DFT results

Within RPBE on rescaled r2SCAN geometries, (100) cleavage through a layer of substitutional Be on Mo sites in Mo [Im-3m] (1 Be per 4 primitive in-plane unit cells (planar density 2.52 × 10¹⁴ cm⁻²), electrically neutral cell, fracture plane between layers initially 1.58 Å apart) (remark: not checked against measurements; may be of another magnetic state) is found to have a change in unrelaxed cleavage energy per Be atom with respect to the pristine crystal of -1.31 eV, a σ_max of the rigid traction–separation curve (estimated at the r²SCAN peak position) of 35.7 GPa and a relative change in cohesive strength vs. the pure crystal (estimated at the r2SCAN peak-stress separation) of -3.9 %.